Q: What does PBEsol on rescaled r2SCAN geometries give for decohesion at a (100) layer of sulfur atoms substituting for copper in Cu (No. 225) (3.92 S per nm² or 1 per 4 primitive cells of the plane, neutral cell, cut between atomic planes 1.79 Å apart) (remark: not checked against measurements)?
A: The change in work of separation per S solute atom vs. the undoped crystal, without surface relaxation is -1.24 eV, the maximum traction under rigid separation (estimated at the r2SCAN peak-traction opening) is 19.4 GPa and the peak traction change Δσ_max/σ_max,0 relative to the pure crystal (estimated at the r²SCAN peak opening) is -22.3 %.

Task: estimate the r2SCAN result for decohesion at a (100) layer of sulfur atoms substituting for molybdenum in Mo (No. 229) (2.52 S per nm² or 1 per 4 primitive cells of the plane, neutral cell, cut between atomic planes 1.58 Å apart) (remark: not checked against measurements; r2SCAN probably overstates the clean faces' magnetism).
Answer: change in work of separation per S solute atom vs. the undoped crystal, without surface relaxation -3.01 eV, σ_max of the rigid traction–separation curve 37.3 GPa and relative change in cohesive strength (peak traction) vs. the pure crystal -12.9 %